Calculated properties

Task: estimate the r2SCAN+SOC result for ScPtCuGa (F-43m).
Answer: atomic volume 15.3 Å³ per atom

Task: estimate the PBEsol+DMFT result for VMoN2 (Pmm2).
Answer: largest lasting magnetic moment of any d shell in the paramagnetic regime 0.098 μB, largest instantaneous d-shell moment m_inst 1.690 μB and effective mass enhancement 1.183

Q: What does r2SCAN meta-GGA give for Fe4Ni3Pt2 (Imm2)?
A: The total magnetic moment per atom is 1.70 μB/atom.

Q: What does MACE-MPA-0 (machine-learned potential) give for SrSnTi2O6 (R3) (remark: doubtful: it relaxed to a cell whose proportions differ from the given one's by over 8%)?
A: The isotropic shear modulus μ (Hill approximation) is 22.39 GPa, the E_VRH is 59.37 GPa, the C11 is 159.5 GPa, the C12 is 73.72 GPa, the C13 is 28.13 GPa and the C33 is 47.68 GPa.

Task: estimate the HSE06 hybrid DFT result for NiPdGe2 (P21/m).
Answer: theoretical band gap 0.00 eV

Task: estimate the HSE06+D3(BJ) result for Pt3PdSe8 (C2/m).
Answer: theoretical band gap 0.30 eV

Task: estimate the GGA-PBEsol result for HfNbGaC (Pm).
Answer: atomic volume 14.9 Å³ per atom

Task: estimate the HSE06+BSE result for CsBrF6 (R-3m).
Answer: exciton binding energy (lowest direct state) 2.830 eV and photon energy of the first optically allowed exciton resonance 3.054 eV

Q: What does GGA-PBEsol give for Ti4CoNi3Si4 (Pm)?
A: The E_f is -0.90 eV/atom.

Q: What does PET-OMat-S (machine-learned potential) give for CoPdSn2 (P-3m1)?
A: The E_f is -0.28 eV/atom.

Task: estimate the OFR2 result for Sc2In2Se3Te3 (Pm) (at 4 GPa).
Answer: atomic volume 23.7 Å³ per atom

Q: What does r2SCAN meta-GGA give for FePd2Cu (I4/mmm) (90° magnetic spiral)?
A: The theoretical band gap is 0.00 eV.